DFT results

PBEsol run on LuCuSn (space group P63mc) finished: phonon-limited resistivity at 300 K along the best direction = 12.85 μΩ cm, ratio of the highest to the lowest resistivity by direction = 3.07, resistivity at 300 K of a square wire 8 nm wide = 46.7 μΩ cm
linear response in PBEsol run on Sc₂TaMoC₄ (space group R-3m) finished: electron-phonon coupling λ = 0.88
r²SCAN run on Li4CaN3H3 (space group Imm2) finished: volume = 9.5 Å³ per atom
r²SCAN run on LiN (space group Immm) finished: density = 1.93 g/cm³, cohesive energy = 3.52 eV/atom